| formula | symmetry | system | functional | remark | result |
|---|---|---|---|---|---|
| ZrSi2 | #63 | vacancy-mediated migration of W, substitutional on the Zr site, bound to V_Zr, lattice parameters c < a < b, chemical-potential bounds set by elemental phases or spontaneous vacancies, no competing compounds | r2SCAN meta-GGA | this method missed its lab check; an upper bound; diffusion in real samples may be far faster | Zr-rich activation energy for diffusion via equilibrium vacancies 7.47 eV; Si-rich activation energy for diffusion via equilibrium vacancies 5.88 eV |
| Ti2AlN | #194 | vacancy-mediated migration of Mg, substituting for Al, as a complex with a vacant Al site | PBEsol on r²SCAN geometries | the same calculation in r2SCAN missed its lab check; diffusion in real samples may be far faster | Q with thermal equilibrium vacancies (relative to bulk Al) 3.99 eV |
| NbSi2 | #180 | vacancy-mediated migration of Mg, Si sublattice, paired with V_Si, rich limits at the elemental references or the onset of spontaneous vacancy formation, other compounds not considered | PBEsol on r²SCAN geometries | the same calculation in r2SCAN missed its lab check; diffusion in real samples may be far faster | Nb-rich activation energy for diffusion via equilibrium vacancies 2.57 eV; Si-rich activation energy for diffusion via equilibrium vacancies 3.56 eV |
| NbN | #187 | vacancy-mediated migration of Cd, N sublattice, paired with V_N, rich limits at the elemental references or the onset of spontaneous vacancy formation, other compounds not considered | RPBE on r²SCAN geometries | the same calculation in r2SCAN missed its lab check; an upper bound; a structure wasn't relaxed in its final electronic state; diffusion in real samples may be far faster | Nb-rich activation energy for diffusion via equilibrium vacancies 3.80 eV; N-rich activation energy for diffusion via equilibrium vacancies 5.71 eV |